Calculated properties

Within transition-state theory on ωB97M-V//r2SCAN+rVV10, the reaction Hf(NEtMe)4 → HfC12H32N4(H)* (in which the surface's O-H bond parts, with what it took from the surface in brackets; Hf(NEtMe)4 = tetrakis(ethylmethylamido)hafnium) at a full inhibitor layer of aniline (bound by aniline + OH* → C6H6N* + H2O; 4.2 per nm²), less one molecule per cell, on amorphous HfO2 with 6.7 OH per 100 Å² of surface (1.19 nm² cell, gas at 10 Pa) (remark: not checked against measurements; one patch of a glass that a learned potential made; with estimated vibrations) is found to have a log10 of the backward rate constant (s⁻¹) at 250 °C of 10.0.